Simulation summary

Task: estimate the HSE06 result for a Ge vacancy near the interface of pseudomorphic Ge on Si(001) (3.6 Å into the Ge from interface 1, at a site bonded to 4 Ge) (remark: one site in one model; this method missed its lab check).
Answer: vertical (Franck–Condon) transition level from charge state 0 to -1, above EV of Ge 0.18 eV, lattice relaxation energy following the vertical 0 → -1 transition 0.11 eV, vertical (Franck–Condon) transition level from charge state -1 to 0, above EV of Ge -0.04 eV, lattice relaxation energy following the vertical -1 → 0 transition 0.11 eV and mass-weighted displacement ΔQ between charge states 0 and -1 3.1 amu^½ Å

Q: What does HSE06 give for a Ge vacancy near the interface of GeO2 on Ge(001) (2.1 Å into the Ge from interface 1, at a site bonded to 4 Ge) (remark: one site in one model; one charge is only metastable; the defect moves or rebonds away from this site; includes a wider rearrangement of the stack; not converged with the cell's size; this method missed its lab check; includes rebonding)?
A: The vertical (Franck–Condon) transition level from charge state -3 to -2, above EV of Ge is 0.80 eV, the lattice relaxation energy following the vertical -3 → -2 transition is 0.80 eV and the mass-weighted displacement ΔQ between charge states -2 and -3 is 37.0 amu^½ Å.

Task: estimate the HSE06 result for a germanium vacancy close to the Ge(001)/SiO2 interface (4.9 Å into the Ge from interface 1, at a site bonded to 4 Ge) (remark: one site in one model; one charge is only metastable; a nearby site is lower; a lower state of another sort isn't counted; not converged with the cell's size; this method missed its lab check).
Answer: vertical (Franck–Condon) transition level from charge state -3 to -4, above EV of Ge 1.17 eV, lattice relaxation energy following the vertical -3 → -4 transition 0.18 eV, vertical (Franck–Condon) transition level from charge state -4 to -3, above EV of Ge 0.92 eV, lattice relaxation energy following the vertical -4 → -3 transition 0.08 eV and mass-weighted displacement ΔQ between charge states -3 and -4 2.5 amu^½ Å